According to DFT (PBEsol), Hg₆Cd₂Se₃STe₄ [#6] has an energy of mixing from Hg3CdSe2Te2 and Hg3CdS2Te2 in the R3m structure of -2.477 meV/atom.